Calculated properties

SnPtSe4 in C2/m, sheet, 2 layers; PBE+D3(BJ); electron affinity 4.77 eV
(001) monoclinic hafnium(IV) oxide surface in P21/c, 7.8 Å film; GGA-PBEsol; electron affinity 3.09 eV; vs measured: HfO2 (phase not stated): electron affinity = 2.5 eV
Mo2SeSTe2, two-dimensional structure; rSCAN (remark: doubtful); electron affinity 4.59 eV
(010) monoclinic Ge5SSe2Te2 surface in Cm, 8.0 Å film; optB88-vdW; electron affinity 4.28 eV
(10-10) wurtzite mercury(II) selenide surface in P63mc, 15.1 Å film; HSE; electron affinity 4.94 eV
akimotoite (magnesium metasilicate) in R-3, (10-11) surface, 15.6 Å film; HSE06@PBE; electron affinity 1.74 eV
trigonal Ga2SeS in P3m1, two-dimensional structure, 2 layers; DFT-LDA; electron affinity 3.99 eV
silicon(IV) selenide (SiSe2), two-dimensional structure; r²SCAN; electron affinity 3.11 eV
(111) diamond cubic elemental silicon surface in Fd-3m, 12.6 Å film, hydrogen-capped; revPBE; electron affinity 3.71 eV
HfZr3O8 in Immm, (010) surface, 10.4 Å film; r²SCAN; electron affinity 4.15 eV
(11-20) trigonal InAlSbAs surface in P3m1, 15.3 Å film; PBEsol0; electron affinity 3.90 eV
(11-20) trigonal MgZn3O4 surface in P3m1, 6.5 Å film; PBEsol+D3(BJ); electron affinity 4.23 eV